First-principles data

[r2SCAN+rVV10] C3H2N2O3 (P21/c): C46 = 0.2 GPa
[r2SCAN+U] SrLaMnTiO6 (P1): C11 = 258 GPa, C12 = 113 GPa, C13 = 115 GPa, C22 = 272 GPa, C23 = 113 GPa, C33 = 261 GPa
[DFT (r2SCAN)] KYbB4H16 (C2/c): C46 = -0.1 GPa
[DFT (r2SCAN)] Ga3Ru4Mn (I4/mmm): C11 = 395 GPa, C12 = 109 GPa, C13 = 171 GPa, C33 = 335 GPa, C44 = 145 GPa, C66 = 84.3 GPa
[r2SCAN+rVV10] C4H7AgN2O3 (C2221): C44 = 10.8 GPa, C55 = 7.5 GPa, C66 = 7.5 GPa
[DFT (r2SCAN)] GaPdIrZr (I-4m2): C11 = 222 GPa, C12 = 190 GPa, C13 = 158 GPa, C33 = 293 GPa, C44 = 67.7 GPa, C66 = 131 GPa
[DFT (r2SCAN)] Mg2Sb (I4/mmm): C11 = 83.2 GPa, C12 = 23.4 GPa, C13 = 38.9 GPa, C33 = 89.6 GPa, C44 = 14.0 GPa, C66 = 32.2 GPa
[DFT (r2SCAN)] CoMnTi (Imma): C44 = 102 GPa, C55 = 106 GPa, C66 = 75.2 GPa
[r2SCAN+U] Mo2Gd2O7 (I41/a): C11 = 311 GPa, C12 = 142 GPa, C13 = 132 GPa, C33 = 311 GPa, C44 = 88.2 GPa, C66 = 95.6 GPa
[DFT (r2SCAN)] Zn2Cu3Ca2 (C2/m): C11 = 85.7 GPa, C12 = 32.2 GPa, C13 = 26.2 GPa, C22 = 105 GPa, C23 = 64.1 GPa, C33 = 110 GPa
[DFT (r2SCAN)] ErSnGe (Cmcm): C44 = 44.2 GPa, C55 = 76.6 GPa, C66 = 50.2 GPa
[DFT (r2SCAN)] VSr3N3 (Cmcm): C44 = 44.1 GPa, C55 = 38.2 GPa, C66 = 34.8 GPa